First-principles data

YCu2Al (space group R-3m); HSEsol; density of states within about 0.2 eV of the Fermi level 0.300 states/eV per atom; mean Fermi velocity 7.777 10⁵ m/s
fluorite-type Al2Cu; DFT (LDA); density of states within about 0.2 eV of the Fermi level 0.276 states/eV per atom; mean Fermi velocity 11.43 10⁵ m/s; energy relative to the I4/mcm structure -26.75 meV/atom
YZrZn6 (space group P-6m2); AM05; density of states within about 0.2 eV of the Fermi level 0.436 states/eV per atom
Ta6GeSi2 (space group P-62m); DFT (LDA); density of states within about 0.2 eV of the Fermi level 0.845 states/eV per atom
Ra2LaMoO6 (space group Fm-3m), under biaxial strain of -1% in the (001) plane; DFT (r2SCAN); density of states within about 0.2 eV of the Fermi level 0.406 states/eV per atom; energy relative to the unstrained cell 3.001 meV/atom; mean in-plane stress, positive in tension -3.008 GPa
BaCu2In (space group R-3m); DFT-PBEsol; density of states within about 0.2 eV of the Fermi level 0.562 states/eV per atom; mean Fermi velocity 5.295 10⁵ m/s; shear modulus (Hill average) 20.16 GPa; Young's modulus (Hill average) 53.25 GPa; elastic constant C11 110.9 GPa; elastic constant C12 54.98 GPa
TiAl5 (space group C2/m); DFT (LDA); density of states within about 0.2 eV of the Fermi level 0.690 states/eV per atom
TiPtCu (space group P4/nmm), lattice fixed to that of TiPtAu; N12; density of states within about 0.2 eV of the Fermi level 0.487 states/eV per atom
Si3Sn (space group Pm-3m); rev-vdW-DF2 (remark: doubtful); density of states within about 0.2 eV of the Fermi level 0.415 states/eV per atom
CuAl3 (space group P21/m); r²SCAN+SOC; density of states within about 0.2 eV of the Fermi level 0.315 states/eV per atom
MnFe2Co3 (space group P4/mmm); DFT-PBEsol; density of states within about 0.2 eV of the Fermi level 0.536 states/eV per atom; spin polarisation near the Fermi level 19.25 %; largest spin moment on one atom 3.000 μB
Ge5Si2C (space group P3m1), +0.75% uniaxial strain along [11-20]; SCAN; density of states within about 0.2 eV of the Fermi level 0.064 states/eV per atom